DFT results

According to r2SCAN, the (100) surface of YBiSe in P4/nmm (8.4 Å film) has a mean NN distance of 2.871 Å, a film thickness (nucleus to nucleus) of 7.026 Å and a shortest interatomic distance of 2.719 Å. At the r2SCAN level, the (010) Ca3YZr2N6 surface in No. 12 (10.0 Å film) shows an electronic density of states near the Fermi level (within about 0.2 eV) of 0.621 states/eV per atom.